Computed values

CrAuO2 (No. 12) was studied in AM05+U, where its maximum local spin moment equals 2.880 μ_B.
Na6Cr6NiO14 (R-3) was studied in r²SCAN, where its maximum local spin moment equals 2.710 μ_B.
Within r²SCAN, CrPdCsF6 (No. 74) is found to have a maximum local spin moment of 2.830 μ_B.
LuMn3Ni4O12 (Im-3) was studied in PBE+U, where its maximum local spin moment equals 3.940 μ_B.
Within PBE+U, Mn4Y2Ba2O11 (No. 65) is found to have a maximum local spin moment of 3.850 μ_B.
V3Fe2Ba5O14 (No. 164) was studied in r²SCAN, where its maximum local spin moment equals 3.850 μ_B.
Within LDA, cubic VCaO3 (No. 221) (at a pressure of 12 GPa) (remark: doubtful) is found to have a maximum local spin moment of 0.192 μ_B.
Within PBE, Al6Ga6CoLu4 (No. 229) is found to have a maximum local spin moment of 0.000 μ_B.